Computed values

Within DFT-r2SCAN, tetragonal Pt₂Ta (I4/mmm, #139) (remark: metallic, and in good metals electrons carry most of the heat) is found to have a ratio of bulk modulus to shear modulus of 3.31, a longitudinal wave speed cL of 4.41 km s⁻¹, a transverse sound velocity of 2.05 km s⁻¹, an average speed of sound of 2.30 km s⁻¹, a characteristic Debye temperature Θ of 271 K and a minimum phonon thermal conductivity of 0.74 W/(m K). Within DFT-r2SCAN, monoclinic AgSc₆C₃ (P2₁/m, #11) is found to have a Sc–C nearest-neighbor distance of 2.24 Å and a Sc–Ag nearest-neighbor distance of 2.69 Å.